Calculated properties

| Compound | Case | Theory | Remark | ¹¹⁵In nuclear quadrupole coupling constant (C_Q) [MHz] | η (EFG) |
|---|---|---|---|---|---|
| a-InGaZnO4 | In atom (bonded to 5 O; 3.18 Å from the defect) at interstitial H (charge +1; as a hydroxyl; nearest metals Ga at 2.5 Å, Zn at 2.6 Å, Zn at 2.7 Å, In at 2.7 Å and Zn at 3.1 Å) | r2SCAN | such values missed their lab check, which had only other elements; a learned potential made the glass; the sign means little, as η is near 1 | 257 | 1 |